| Compound | Space group | Functional | Result |
|---|---|---|---|
| MoIr₂ | Pnma, orthorhombic | r2SCAN | electronic DOS at the Fermi energy 0.39 per eV per atom |
| CaTi2O5 | Cmcm | HSE06 | calculated band gap 4.41 eV |
| IrAuZn | P4/nmm, tetragonal | r2SCAN | volume per atom 15.1 Å³ per atom |
| RbYbS₂ | R3̄m, rhombohedral | r2SCAN+rVV10 | maximum sphere-projected spin moment 0.77 μB |
| YAg3F7 | Cm | r2SCAN | (ρλ)_max (worst transport axis) 410 ×10⁻¹⁶ Ω m²; spin polarization P of the electric current -100 % |
| Sr2Rh2Ga3 | C2/m | r2SCAN | Sr-site V_zz -8.77 ×10²¹ V/m²; quadrupole asymmetry parameter for strontium 0.26; unsigned quadrupole coupling constant (QCC) of Sr 64.7 MHz; highest-frequency Sr NQR line 10.7 MHz; Rh-site V_zz -10.8 ×10²¹ V/m²; quadrupole asymmetry parameter for rhodium 0.50 |
| K₃Ca₂NpO₆ | C2/m, monoclinic | r2SCAN+U | magnetization M 0.17 μ_B/atom |
| CmCuZnP₂ | P3m1, trigonal | r2SCAN | Cm 6d electron count per atom (filled states) 2.3; Cm 5f electron count per atom (filled states) 7.1; band center ε_5f − E_F of occupied Cm states -3.87 eV; Cu 3d orbital occupancy per atom 9.7; normalized first moment of the occupied Cu 3d projected density of states about E_F -3.43 eV; Zn 3d orbital occupancy per atom 10 |